Simulation summary

With r2SCAN meta-GGA, we obtain for S_O in alpha-O2Te (P4_12_12, no. 92) a net atomic charge of S from Bader analysis, defect charge state +4 of 1.31 e, a net atomic charge of S from Bader analysis, defect charge state 0 of -0.75 e and a net atomic charge of S from Bader analysis, defect charge state -2 of -0.78 e.